Simulation summary

Task: estimate the r2SCAN result for the lithium rhodium zinc antimonide LiRhZnSb (F-43m, cubic).
Answer: mass density 8.02 g/cm3, E_coh per atom 3.20 eV per atom and density of states at the Fermi level 0.31 per eV per atom